DFT results

According to PBEsol, a (010) film of NbWSi4 (about 12 Å thick ({001} on the underlying tetragonal axes), with As for the outermost Si) has an average DOS within approximately ±0.2 eV of the Fermi level of 0.396 states/eV per atom. According to r²SCAN, AuIn$_2$Sn$_2$ (space group Fmm2) has an average DOS within approximately ±0.2 eV of the Fermi level of 0.439 states/eV per atom. At the WC level, the (001) surface of fcc Ir (space group Fm-3m) (17.3 Å film) shows an average DOS within approximately ±0.2 eV of the Fermi level of 0.943 states/eV per atom. At the PBE level, ordered Hf$_{0.5}$Zr$_{0.5}$C(10-10) (space group R-3m) (t$_{film}$ = 4.7 Å) shows an average DOS within approximately ±0.2 eV of the Fermi level of 0.878 states/eV per atom. At the WC level, Mg$_2$Ag(001) (space group I4/mmm) (t$_{film}$ = 10.1 Å) shows an average DOS within approximately ±0.2 eV of the Fermi level of 0.323 states/eV per atom. According to LDA, a sheet of CuScAsCl (space group R3m) (1 layer) has an average DOS within approximately ±0.2 eV of the Fermi level of 0.944 states/eV per atom. According to RPBE, a slab cut parallel to the (001) plane of Pt$_2$Ni$_3$Cu (~12 Å thick ({101} of the parent tetragonal lattice), outermost Ni replaced by Pd) (remark: doubtful) has an average DOS within approximately ±0.2 eV of the Fermi level of 1.470 states/eV per atom. At the PBE level, the (110) surface of HfZrN2 (space group P4/mmm) (6.9 Å film) shows an average DOS within approximately ±0.2 eV of the Fermi level of 0.378 states/eV per atom. According to r²SCAN, WVO$_4$(100) (space group Cmmm) (t$_{film}$ = 9.9 Å) (remark: not the ground state) has an average DOS within approximately ±0.2 eV of the Fermi level of 0.318 states/eV per atom, a DOS spin polarization near E$_F$ of 65.12 % and a largest on-site spin moment of 1.563 Bohr magnetons. At the LDA level, TiPdAlAs(100) (space group Pmn2$_1$) (t$_{film}$ = 5.4 Å) (remark: doubtful) shows an average DOS within approximately ±0.2 eV of the Fermi level of 0.397 states/eV per atom. At the PBE level, TaW (space group Cmmm) shows an average DOS within approximately ±0.2 eV of the Fermi level of 0.728 states/eV per atom and a mean carrier speed at the Fermi energy of 6.534 10⁵ m/s. According to r²SCAN, VWSi$_4$(010) (space group Cmmm) (t$_{film}$ = 3.9 Å) has an average DOS within approximately ±0.2 eV of the Fermi level of 1.081 states/eV per atom. According to r²SCAN, a slab cut parallel to the (110) plane of CaLaCd$_2$ (roughly 11 angstroms thick) has an average DOS within approximately ±0.2 eV of the Fermi level of 0.613 states/eV per atom. According to PBE, the (010) surface of IrIn2 (space group Fddd) (7.5 Å film) has an average DOS within approximately ±0.2 eV of the Fermi level of 0.649 states/eV per atom. At the WC level, CoCu$_4$ (space group C2/m) shows an average DOS within approximately ±0.2 eV of the Fermi level of 0.736 states/eV per atom, a DOS spin polarization near E$_F$ of -56.29 % and a largest on-site spin moment of 1.456 Bohr magnetons. At the PBEsol level, TiRh(11-20) (space group R-3m) (t$_{film}$ = 10.2 Å) shows an average DOS within approximately ±0.2 eV of the Fermi level of 1.073 states/eV per atom. At the PBEsol level, the (11-20) surface of AuSbTe2 (space group R3m) (6.2 Å film) shows an average DOS within approximately ±0.2 eV of the Fermi level of 0.470 states/eV per atom. At the PBEsol level, a (111) slab of purple plague (Al$_2$Au) (space group Fm-3m) (t$_{film}$ = 6.9 Å) shows an average DOS within approximately ±0.2 eV of the Fermi level of 0.614 states/eV per atom. At the PBE level, the (110) surface of CrAu4 (space group I4/m) (13.8 Å film) shows an average DOS within approximately ±0.2 eV of the Fermi level of 0.465 states/eV per atom and a DOS spin polarization near E$_F$ of 32.26 %. According to r²SCAN, LaPd$_2$Sb$_2$(100) (space group P4/nmm) (t$_{film}$ = 9.2 Å) has an average DOS within approximately ±0.2 eV of the Fermi level of 0.466 states/eV per atom. At the PBE level, the (100) surface of La3Ni2B2N3 (space group I4/mmm) (7.4 Å film) shows an average DOS within approximately ±0.2 eV of the Fermi level of 0.456 states/eV per atom. At the r²SCAN level, YCu$_2$Ge$_2$(100) (space group I4/mmm) (t$_{film}$ = 8.0 Å) shows an average DOS within approximately ±0.2 eV of the Fermi level of 0.434 states/eV per atom. At the WC level, elemental chromium(111) (space group Im-3m) (t$_{film}$ = 5.7 Å) (remark: doubtful) shows an average DOS within approximately ±0.2 eV of the Fermi level of 1.150 states/eV per atom. At the vdW-DF level, La$_2$Ni$_2$In(100) (space group P4/mbm) (t$_{film}$ = 3.8 Å) shows an average DOS within approximately ±0.2 eV of the Fermi level of 0.760 states/eV per atom. At the PBEsol level, CoPtGeSi(010) (space group Pmc2$_1$) (t$_{film}$ = 6.0 Å) shows an average DOS within approximately ±0.2 eV of the Fermi level of 0.546 states/eV per atom. According to vdW-DF-cx, ordered Ta$_{0.5}$Nb$_{0.5}$C (space group R-3m) has an average DOS within approximately ±0.2 eV of the Fermi level of 0.345 states/eV per atom and a mean carrier speed at the Fermi energy of 7.467 10⁵ m/s. According to r²SCAN, ordered PtGe$_{0.5}$Si$_{0.5}$(010) (space group Pmc2$_1$) (t$_{film}$ = 18.2 Å) has an average DOS within approximately ±0.2 eV of the Fermi level of 0.357 states/eV per atom. At the r²SCAN level, Heusler VMn$_2$Al(110) (space group Fm-3m) (t$_{film}$ = 8.1 Å) (remark: doubtful) shows an average DOS within approximately ±0.2 eV of the Fermi level of 0.499 states/eV per atom, a DOS spin polarization near E$_F$ of 3.22 % and a largest on-site spin moment of 3.717 Bohr magnetons. At the r²SCAN level, the (100) surface of ThCr2Si2-type BaPd2As2 (space group I4/mmm) (4.5 Å film) shows an average DOS within approximately ±0.2 eV of the Fermi level of 0.511 states/eV per atom. At the LDA level, NbMn (space group R-3m) shows an average DOS within approximately ±0.2 eV of the Fermi level of 1.018 states/eV per atom and a mean carrier speed at the Fermi energy of 4.427 10⁵ m/s. According to r²SCAN+rVV10, LaMnSi$_2$(001) (space group Cmcm) (t$_{film}$ = 6.0 Å) has an average DOS within approximately ±0.2 eV of the Fermi level of 0.328 states/eV per atom, a DOS spin polarization near E$_F$ of -34.92 % and a largest on-site spin moment of 3.127 Bohr magnetons. At the PBEsol level, Al$_2$Cu(001) (space group C2/m) (t$_{film}$ = 18.0 Å) shows an average DOS within approximately ±0.2 eV of the Fermi level of 0.347 states/eV per atom.